1. Ag2Ti2SiGe (Pmn21), neutral Ti-on-Ag antisite (next to 2 Ag, 3 Ge, 1 Si and 6 Ti), 24-atom cell, from the pure elements: DFT (PBEsol) formation energy E_f -1.12 eV
2. In2GeSiO7 (Cm), neutral H in an interstitial position (H_i), 33-atom cell, chemical potentials of the pure elements: MACE-MPA-0 (machine-learned potential) formation energy E_f -0.61 eV
3. SnSi2O6 (C2/c), (001) surface plane, thickness t = 10.2 Å: DFT-LDA electron affinity χ 6.21 eV
4. Al6NiRu (P-6m2): PET-OMat-S (machine-learned potential) ΔH_f -0.43 eV per atom